Calculated properties

Ag2Sr2PAs (Amm2) / HISS / V/N: 24.1 Å³ per atom
Ca2Li2BrCl5 (P1) / AM05 / V/N: 23.7 Å³ per atom